Computed values

At the r2SCAN level, a selenium dopant on a phosphorus site (SeP) in AlB3P2Sb2 (space group Cmm2) (sublattice concentration 1/8) shows an a of 7.392 Å, a b lattice parameter of 7.317 Å, a cell length c of 5.155 Å, an average distance from the dopant site to its 4 nearest neighbors of 2.470 Å and a ΔV_atom/V_atom of 2.224 %.
According to r2SCAN, the (11-20) surface of Li2Pt (space group P6/mmm) (6.3 Å film) has a work function φ of 3.71 eV.